Simulation summary

With r²SCAN, we obtain for Hf9W4Se(11-20) surface [P63/mmc] a work function of 3.34 eV. With r2SCAN+rVV10, we obtain for Ba3Pt2(10-11) surface [R-3] a work function of 2.53 eV. With r²SCAN, we obtain for Ti3C(10-16) surface [P-3m1] a work function of 3.48 eV. With r2SCAN+D4, we obtain for SbTeSe4(001) surface [P2/m] a work function of 5.37 eV.